Simulation summary

According to PBE0, a nearest-neighbor Sn(Hf)–C(O) pair in monoclinic hafnium dioxide (P2_1/c) has a binding energy (positive if they attract) (C_O(+4) + Sn_Hf(0) → C_O–Sn_Hf(+4)) of 0.68 eV, a binding energy (positive if they attract) (C_O(+2) + Sn_Hf(0) → C_O–Sn_Hf(+2)) of 1.31 eV and a binding energy (positive if they attract) (C_O(-2) + Sn_Hf(0) → C_O–Sn_Hf(-2)) of 0.96 eV.